DFT results

According to r2SCAN, ScNaP2O7 (space group P21/c) has a frequency of the strongest IR mode of 921 1/cm, an IR intensity of the most intense mode of 1460 km/mol, a total IR intensity of 9482 km/mol and a highest longitudinal-optic (LO) polar mode frequency of 1281 1/cm.